First-principles data

With harmonic transition-state theory on r²SCAN+rVV10//rev-vdW-DF2, we obtain for the elementary step CC(O)CHCO* + * → CHC(C)O* + CO* on Rh(211) (remark: the same calculation in rev-vdW-DF2 missed its lab check on barriers; the slab's lower magnetic state isn't used) a log10(k_f/s⁻¹) at 200 °C of 8.0, a log10(k_f/s⁻¹) at 300 °C of 9.1, a log10(k_f/s⁻¹) at 400 °C of 9.9 and a log10(k_rev/s⁻¹) at 300 °C, per site at unit coverages of 0.4.
Calculations on free-standing pristine hexagonal bilayer SiO2 (in a periodic sheet of 84 atoms) with r²SCAN+rVV10 yield a total spin magnetic moment of 0.00 μB and a radius of the widest straight channel through the sheet (to the nuclei) of 2.61 Å.
Calculations on SiMe3Cl adsorbed on bare monoclinic ZrO2(-111) (coverage 0.75 per nm², reacted: split into SiC3H9 (on O) and Cl (on Zr), 1 Si-Cl bond opened) with RPBE-D3//r²SCAN+rVV10 (remark: not checked against measurements; other products may be lower) yield an energy of reactive adsorption from the gas phase, negative for exothermic adsorption of -1.95 eV.
With r²SCAN, we obtain for the fcc Cu(111) / bcc W(110) junction (listed bottom to top, common cell with 10:8 surface unit cells, peak strain 1.2%, successive crystals' close-packed directions rotated 6°) (remark: this method missed its lab check; an idealized interface) a work of adhesion between lower Cu and upper W of 3.81 J m-2.
Calculations on a C atom (bonded to 2 C and N) of intact adsorbed aniline on aminated (001) surface of monoclinic HfO2 with 3.8 bridging NH2 and 3.8 bridging OH groups per nm² (θ = 0.95 nm⁻²) with PBEsol ΔSCF on r²SCAN+rVV10 geometries (remark: not checked against measurements; the surface is metastable, as it has a lower form) yield a C 1s CLS (ref. C bonded to N and 2 C in gaseous aniline) of -0.75 eV.
Calculations on migration of hydrogen in the plane of the coincidence interface between Rh(111) and the N-terminated (111) face of TiN (16:13 supercell match, relative rotation 13.9°, with the strain (-0.4% and -0.4%) applied to TiN) with RPBE (remark: the same calculation in r2SCAN missed its lab check; an idealized interface) yield an activation enthalpy of diffusion in the [-101] direction, including any defect formation enthalpy of 0.33 eV, an activation enthalpy of diffusion in the [1-21] direction, including any defect formation enthalpy of 0.33 eV, a change in diffusion activation energy from bulk to boundary (direction of lowest activation energy) of -0.04 eV and a lowest grain-boundary diffusion activation energy relative to bulk, including the segregation energy of -0.08 eV.
Calculations on the gas-phase dissociative electron attachment e⁻ + Si(NHtBu)2 → Si(NHtBu) + NHtBu⁻ with ωB97M-V//ωB97X-D3(BJ) (remark: not checked against measurements) yield a 0 K thermochemical threshold energy of 3.30 eV.
Calculations on a C atom (bonded to 3 C) of intact adsorbed Pt(MeCp)Me3 on clean Mo(110) (θ = 0.89 nm⁻²) with r²SCAN on r²SCAN+rVV10 geometries (remark: partly dissociated, with a bond stretched by over 18%) yield a ground-state Bader charge of C of -0.05 e, a final-state partial charge on C from Bader analysis, including the charge of the core hole of -1.22 e and a core-hole-induced increase in the adsorbate's Bader electron count (overestimates CT) of 0.80.
Calculations on tin triphosphide (SnP3) [R-3m, rhombohedral] (relaxed using the r2SCAN functional) with GGA-PBEsol yield a ρ₀λ product along a (constant mean free path approximation) of 32.1 ×10⁻¹⁶ Ω m², a ρ₀λ product along c (constant mean free path approximation) of 19.8 ×10⁻¹⁶ Ω m² and a resistivity times electron mean free path (same λ for all states, from the directional mean of the conductivity) of 26.6 ×10⁻¹⁶ Ω m².
Calculations on Cu in place of one Si atom 2.5 Å below the Si-terminated tetragonal MoSi2(112) surface with BEEF-vdW on rescaled rev-vdW-DF2 geometries (remark: the same calculation in rev-vdW-DF2 missed its lab check on pure metals) yield a Cu_Si defect formation energy with chemical potentials from solid Cu and solid Si of 1.44 eV and an energy of the impurity at this site relative to the same kind of site 4.4 Å deep (negative means more stable here) of -0.33 eV.
Calculations on the reaction Sc(CH3)Cl2* + H* → ScCl2* + CH4* on Al/Sc-terminated Al3Sc(111) with RPBE//rev-vdW-DF2 (remark: this method puts whole depositions too far uphill) yield a reaction energy relative to isolated adsorbed species, without coadsorbate interactions of -0.25 eV.
With ωB97M-V//ωB97X-D3(BJ), we obtain for gaseous CrCl⁻ (septet, anion of: chromium monochloride) (remark: the quintet is spin-contaminated, so the true gap may differ much; a ground state's spin is unsure) an electronic energy of the S = 2 state relative to the S = 3 state of 0.00 eV.
Calculations on the gas-phase dissociative ionization e⁻ + Ir(MeCp)(chd) → Ir(chd) + MeCp⁺ + 2 e⁻ (chd: 1,3-cyclohexadiene) with r²SCAN-D4//ωB97X-D3(BJ) (remark: not checked against measurements; a ground state's spin is unsure) yield a 0 K thermochemical threshold energy of 13.03 eV.
With r²SCAN ΔSCF, we obtain for an In atom (with a share of the trapped electrons; neighbours O at 2.21, 2.22, 2.22 and 2.25 Å; H at 1.97 Å; nearest metal In at 2.87 Å; 1.97 Å from the defect) at an O vacancy holding one H (charge -1; as H on metal; the missing O was bonded to 2 In and 1 Zn; nearest metals In at 2.0 Å, In at 2.1 Å, Zn at 2.4 Å, Ga at 2.8 Å and Ga at 2.9 Å) in amorphous InGaZnO4 (remark: not checked against measurements; a learned potential made the glass; metals trap two of the electrons, and in HSE06 such forms are almost never as stable as charge +1; without the cell's charged background, about 0.2 eV higher per unit of positive charge) an In 3d chemical shift in binding energy, referenced to the average of all In sites in the defect-free film of -0.24 eV.
Calculations on an O atom (bonded to 1 Ga and 3 Zn; 2.73 Å from the defect) at an O vacancy holding two H (charge +2; as one H on metal and a hydroxyl; the missing O was bonded to 2 In and 1 Ga; nearest metals Ga at 1.7 Å, In at 2.1 Å, Zn at 3.2 Å, In at 3.3 Å and Zn at 3.4 Å) in amorphous In-Ga-Zn-O (In:Ga:Zn = 5:1:6) with r²SCAN (remark: not checked against measurements; a learned potential made the glass; without the cell's charged background, about 0.2 eV higher per unit of positive charge; with the core hole its sign may differ) yield an O 1s binding energy shift in the initial-state approximation, relative to the O mean in the pristine film of 0.40 eV and an initial-state contribution to the O 1s binding energy shift, referenced to the same atom with no defect present of 0.12 eV.
With PBE0-D3(BJ)//ωB97X-D3(BJ), we obtain for the gas-phase dissociative ionization e⁻ + SnCl3(SMe) → SnCl3⁺ + SMe + 2 e⁻ (remark: not checked against measurements) a 0 K thermochemical threshold energy of 11.36 eV.
Calculations on the gas-phase reaction BH2(NH2) → BH + NH3 with transition-state theory on ωB97M(2)//PBE0-D3(BJ) (remark: not checked against measurements; the saddle lies below the separated products; the program warned about an electronic state) yield a base-10 logarithm of the high-pressure limiting rate constant (in s⁻¹) at 200 °C of -37.6, a base-10 logarithm of the high-pressure limiting rate constant (in s⁻¹) at 300 °C of -28.4 and a base-10 logarithm of the high-pressure limiting rate constant (in s⁻¹) at 400 °C of -22.1.
With transition-state theory on ωB97M-V//r²SCAN+rVV10, we obtain for MoO2Cl2 adsorbed on a full inhibitor layer of benzotriazole (bound by benzotriazole + OH* → C6H4N3* + H2O; 3.6 per nm²) on amorphous Al2O3 with 7.2 OH per nm² (1.11 nm² cell) (remark: not checked against measurements; one patch of a glass that a learned potential made; the slab has a lower form; with estimated vibrations) a log10 of the molecular desorption rate constant in s⁻¹ at 250 °C of 12.5.
Calculations on the S_Si-H_i associate in diamond cubic silicon [Fd-3m, cubic] (spin magnetic moments of 0 and 1 μB in charge states +1 and 0, respectively) with HSE (remark: depends on the cell's size; from an extrapolated curve; such barriers missed their lab check, and real ones can be far lower) yield a height of the crossing point above the initial-state minimum in the configuration coordinate diagram, electron capture at q = +1 of 0.00 eV.
With CCSD(T)//ωB97X-D3(BJ), we obtain for the gas-phase addition reaction of MoO2F2 with N2H4 giving MoO(NH2NH)(OH)F2 (remark: not checked against measurements) a 298 K reaction enthalpy of -48.7 kJ/mol.
Calculations on the step in which adsorbed RuCl2(CO)3 and adsorbed O react to give adsorbed RuCl2(CO)2 and adsorbed CO2 on Ru(0001) with r²SCAN+rVV10//rev-vdW-DF2 (remark: this method puts whole depositions too far uphill) yield a reaction energy relative to isolated adsorbed species, without coadsorbate interactions of 0.71 eV.
With HSE06 on r²SCAN geometries, we obtain for an O atom (bonded to 3 In and 1 Zn; 3.62 Å from the defect) at an O vacancy (charge +2; the missing O was bonded to 1 In, 1 Ga and 1 Zn; nearest metals Ga at 2.1 Å, Zn at 2.1 Å, In at 2.3 Å, In at 3.7 Å and In at 3.8 Å) in amorphous In-Ga-Zn-O (In:Ga:Zn = 2:1:1) (remark: such values missed their lab check; a learned potential made the glass) a C_Q(¹⁷O) of 3.23 MHz.
With scalar-relativistic r²SCAN, we obtain for a single gas-phase pair of neutral Be and C atoms (pair potential normalized to the Coulomb repulsion of the bare nuclei, lowest electronic state obtained) (remark: not checked against measurements) a screening function of the repulsive pair potential at 0.25 Å of 0.307, a screening function of the repulsive pair potential at 0.3 Å of 0.246, a screening function of the repulsive pair potential at 0.35 Å of 0.198, a screening function of the repulsive pair potential at 0.4 Å of 0.161, a screening function of the repulsive pair potential at 0.45 Å of 0.133 and a screening function of the repulsive pair potential at 0.5 Å of 0.112.
Calculations on Li2AuBi [F-43m] (r2SCAN structure) with PBEsol + Boltzmann transport with a constant mean free path (remark: the same calculation in r2SCAN missed its lab check; the lattice has imaginary phonons at 295 K in one or more functionals) yield a weak-field ordinary Hall coefficient at 295 K of -5.01 ×10⁻¹⁰ m³/C.